Simulation summary

Formula & Space group & Case & Functional & Remark & Result \\
\hline
sapphire (aluminum(III) oxide) & - & Pt substitutional on Al, ground-state configuration in each charge state & HSE06 & the supercell may bias an open shell's anisotropy; not checked against measurements & change in formation energy at a hydrostatic volume change of -1.5% (charge 0) 222 meV; change in formation energy at a hydrostatic volume change of +1.5% (charge 0) -213 meV; change in formation energy at -2% biaxial strain in the (001) plane (charge 0) 460 meV; change in formation energy at +2% biaxial strain in the (001) plane (charge 0) -462 meV; change in formation energy at -1% strain under uniaxial stress along [100] in the most favourable orientation (charge 0) 48 meV; change in formation energy at +1% strain under uniaxial stress along [100] in the most favourable orientation (charge 0) -114 meV \\
indium gallium zinc oxide (InGaZnO₄) & P2/m, monoclinic & Li substitutional on Zn paired with a N substitutional on O, ordered cation arrangement, at the O site with 2 Ga and 2 Zn nearest neighbours, mean distance 2.03 Å, net magnetization 2 μB in charge state +2 and 1 μB in charge state +1, metastable structure in charge state +2 & r²SCAN & one charge is never the lowest (negative U); one charge would lose its carrier to a band; from an extrapolated curve; such barriers missed their lab check, and real ones can be far lower & classical capture barrier from the configuration-coordinate curves (electron capture at charge +2) 0.05 eV; Marcus capture barrier (electron capture at charge +2) 0.10 eV; classical capture barrier from the configuration-coordinate curves (hole capture at charge +1) 0.32 eV; Marcus capture barrier (hole capture at charge +1) 0.32 eV \\
regular Ga atom (as a self-trapping site) near the interface of amorphous Al2O3 on amorphous InGa3Zn2O8 & - & a-InGa₃Zn₂O₈ side, 4.1 Å from interface 1, site with 4 O nearest neighbors & HSE06 & one site in one model; shallow levels aren't counted & stable charge across the gap of amorphous InGa3Zn2O8 0.00 e \\
magnesium monoxide (MgO) & - & Co substitutional on Mg, N↑ − N↓ equivalent to 2 μB at q = +1 and 3 μB at q = 0, higher-lying local minimum at q = +1 & HISS & a lower electronic state was found; such values missed their lab check & relaxation energy (charge +1, from the geometry of charge 0) 1.47 eV; Huang Rhys factor (charge +1, from the geometry of charge 0) 21; effective phonon energy (charge +1, along the +1/0 configuration coordinate) 63 meV; relaxation energy (charge 0, from the geometry of charge +1) 1.75 eV; Huang Rhys factor (charge 0, from the geometry of charge +1) 26; effective phonon energy (charge 0, along the +1/0 configuration coordinate) 64 meV \\
α-cristobalite SiO2(101) with 4.9 single silanols per nm² & - & band of the Si-O stretch of OH bonded to Si (mixed with the bend of OH bonded to Si; motion of the slab's own bonds; the lower in wavenumber of 2 such; 2 modes per cell) at the reacting site before the step O-MoOCl3* + H2O → O-MoOCl2(OH)* + HCl (earlier: MoOCl4 binds at O-H and loses Cl as HCl), 1.6 nm² cell & r2SCAN+rVV10 & not checked against measurements; less sure, as it couples to atoms that were held & infrared intensity (per cell, field normal to the surface) 16 km/mol \\
bond-breaking step Al(CH₃)₃* → Al(CH₃)₂* + CH₃* on Al/Ni-terminated NiAl(110) with a pre-adsorbed iPr-dad layer of 1.2 nm⁻² & - & 1.64 nm² cell, iPr-dad: 1,4-diisopropyl-1,4-diazabutadiene & optB88-vdW//rev-vdW-DF2 & this method puts whole depositions too far uphill & reaction energy (each species adsorbed separately) 0.04 eV \\
a-SnO₂ & - & one He atom, at one cell's bottleneck, in a ring of 5 Sn and 5 O atoms, centred 1.83 Å from the nearest atom of the undisturbed glass, closest contact He to O 2.13 Å & r2SCAN+rVV10 & a learned potential made the glass & length of the hop over the barrier 4.0 Å; largest net move of an atom of the glass in the hop over the barrier 0.3 Å; barrier of that single hop from its shallower side (at coarser settings) 0.26 eV; barrier of that single hop from its deeper side (at coarser settings) 0.97 eV \\
amorphous MgAl2O4 & - & reaction Mg-O + HF → Mg-F + H-O of one molecule with one Mg-O bond, at the bond with the lowest transition state found & rev-vdW-DF2 on r2SCAN+rVV10 geometries & barely checked against measurements; a learned potential made the glass; probably about 0.2 eV too low, to judge by coupled cluster on molecules; the search is unsure in glasses with a metal; the molecule may have easier ways to react; the attacked bond doesn't fully break; includes the molecule's move from another atom, where it may react more easily & activation barrier (from the molecule's lowest state beside the bond) 0.12 eV \\